compound & case & method & remark & result \\
\hline
hydroxylated monoclinic HfO$_{2}$(-111) slab carrying 2.3 bridging and 2.3 terminal OH groups per square nanometer & band of the bend of OH bonded to two Hf (the highest in wavenumber of 4 such; one mode per cell) at the reacting site after the step O-H* + Hf(OMe)4 → O-Hf(OMe)3* + MeOH, cell area 1.3 nm² & rev-vdW-DF2 & such values missed their lab check in r2SCAN+rVV10; the product may have lower forms & harmonic vibrational wavenumber ν̃ 1021 1/cm \\
α-cristobalite SiO$_{2}$(101) surface with 4.9 single silanol groups per nm² & band of the torsion of OH bonded to Hf (one mode per cell) at the reacting site after the step Hf-O-H* + SiH3(NiPr2) → Hf-O-SiH3* + HNiPr2 (earlier: HfCl4 binds at O-H and loses Cl as HCl, then H2O replaces the grafted group's Cl with OH, releasing HCl (three times)), cell area 1.6 nm² & rev-vdW-DF2 & such values missed their lab check in r2SCAN+rVV10; the product may have lower forms; less sure, as it couples to atoms that were held & harmonic vibrational wavenumber ν̃ 410 1/cm \\
(2×1) Si(001) with H termination everywhere else & band of the bend of GeH bonded to Ge and two Si (2 modes per cell) at the reacting site after the step NH3(g) → NH2* + H* (at the two atoms of one dimer (bare Ge and bare Ge)), cell area 2.4 nm² & DFT (PBEsol) & the product may have lower forms & intensity-weighted average harmonic wavenumber 534 1/cm \\
β-Si$_{3}$N$_{4}$ & H–Ti defect pair ($\mathrm{H_{i}}$–$\mathrm{Ti_{Si}}$), charge -1, Cs symmetry, local vibrational mode: the highest of 8, mainly a stretch of Ti-H & PBEsol at r2SCAN's lattice & - & ω$_{harm}$ 1688 1/cm \\